L12 La3In was studied in DFT (PBEsol), where its formation energy equals -0.3 eV per atom.
A (10-11)-oriented surface of Nb3Os2CuSn3 in P-62m, #189 was studied in r2SCAN meta-GGA, where its surface energy equals 1.2 J/m².
Within r2SCAN meta-GGA, SrLa2S2F4 in I4/mmm is found to have a formation energy of -3.7 eV per atom.
CF3PH2 on a Ge–Ge dimer of Si(100) at +2% strain was studied in CCSD(T) embedded in MP2, where its binding energy of the intact molecule equals 0.639 eV, its barrier to moving the hydrogen equals 0.599 eV, its binding energy of the split molecule equals 2.22 eV and its energy released on splitting equals 1.58 eV.
LuNbN2 in P63/mmc was studied in DFT (PBE), where its density equals 10.43 g/cm³ and its cohesive energy equals 6.92 eV/atom.
Within r2SCAN meta-GGA, lanthanum oxybromide in P4/nmm, #129 is found to have an electronic permittivity by r2SCAN of 4.30.
A neutral V_S center in TlCuHfS3 in Cmcm, #63 (S-rich limit) was studied in r2SCAN+rVV10, where its formation energy equals 3.1 eV.
Within r2SCAN+rVV10, the (211) surface of CaPt3B in Pm-3m is found to have a surface energy of 1.3 J/m².
SiO2: α-quartz with 1 N and 2 Si added, and 1 O removed, in charge state −1, structure d25f5e was studied in r2SCAN meta-GGA, where its energy from the start equals -1.93 eV.
Nowotny–Juza LiCdAs was studied in r2SCAN+rVV10, where its formation energy equals -0.6 eV per atom.
B2PN in P3m1, #156 was studied in r2SCAN meta-GGA, where its volume equals 9 Å³ per atom.
Within RPBE, a (01-15)-oriented surface of Hf3NbC2N2 in R-3m, #166 is found to have an adsorption energy of H by RPBE of -1.00 eV, an adsorption energy of N by RPBE of -0.80 eV and an adsorption energy of H less that of N by RPBE of -0.20 eV.